Computed values

With r²SCAN+rVV10, we obtain for monoclinic C₆H₄Cl₂N₂O₂ (P2₁/c, no. 14) an electron mass (along b) of 4.0 m_e, an electron mass (at 16° from [101]) of 4.2 m_e and an electron mass (at 15° from [10−1]) of 26 m_e.
With r²SCAN, we obtain for monoclinic TaRhO₄ (P2/c, no. 13) a theoretical least direct gap with spin-orbit coupling of 1.18 eV.
Calculations on Ba2Pd6PtSb (C2/m) with r²SCAN (remark: metallic, and in good metals electrons carry most of the heat) yield a bulk over shear modulus of 2.49, a longitudinal sound speed of 3.66 km/s, a transverse sound speed of 1.87 km/s, a mean sound speed of 2.09 km/s, a Debye temperature of 220 K and a minimum lattice thermal conductivity of 0.51 W/(m K).
With r²SCAN, we obtain for CoIrSn4 (P4/mmm) a reflectance (450 nm) of 47 %, a reflectance (550 nm) of 51 %, a reflectance (633 nm) of 49 % and a reflectance (650 nm) of 49 %.
Calculations on Ti2Zn3Al3 (Pmmm) with r²SCAN yield an energy of formation of -0.40 eV/atom.
With r²SCAN+rVV10, we obtain for triclinic C₁₇H₁₉IrOS (P1̄, no. 2) a volume of 9.3 Å³/atom.
Calculations on Ba3La2UAs6 (C2/m) with r²SCAN+rVV10 yield an electron density of states mass of 12 m_e, an effective density of conduction states at 300 K of 1.1e+21 per cm³, a distance to the next conduction band of 0.13 eV, a hole mass of 1.3 m_e, a hole density of states mass of 2.7 m_e and an effective density of valence states at 300 K of 1.1e+20 per cm³.
With r²SCAN, we obtain for rhombohedral AlZn₂Au₄Sr (R3̄m, no. 166) an interband ε2 (3 eV) of 7.3 and an interband ε2 (5 eV) of 4.1.